Crystal	Space group	Case	Theory	Remark	Result
PbLaLuS4	Pnma	-	r2SCAN	-	ΔEf -1.92 eV per atom
Al₂AgAsTe₂	I4̄m2, No. 119	-	r2SCAN+rVV10	-	total magnetic moment per atom 0.00 μ_B/atom
lithium tin selenide LiSn₂Se₃	Cmcm, No. 63	-	linear response in r2SCAN	-	electron-phonon coupling constant λ 1.13
In4As2Se3	Imm2	-	HSE06	-	calculated minimum direct energy gap 0.92 eV
Si₂O₉P₂	C2/m, No. 12	-	r2SCAN	without LO-TO splitting	top zone-centre optical mode 1283 cm⁻¹
LaGeSi	I4̄m2, No. 119	-	r2SCAN	-	ΔEf -0.70 eV per atom
calcium gold antimonide Ca₂Au₃Sb	Pmm2, No. 25	-	r2SCAN with spin-orbit coupling	-	average spin splitting at the Fermi level (r2SCAN) 79 meV
calcium gold chloride CaAuCl₃	P2/m, No. 10	gap: HSE06, wavelength: 589, thickness: 500	r2SCAN+rVV10 with independent particles and HSE06's gap, at 589 nm	-	refractive index at 589 nm (for photon energies below the direct gap) 1.81; optical birefringence at λ = 589 nm (provided ħω is below the direct bandgap) 0.186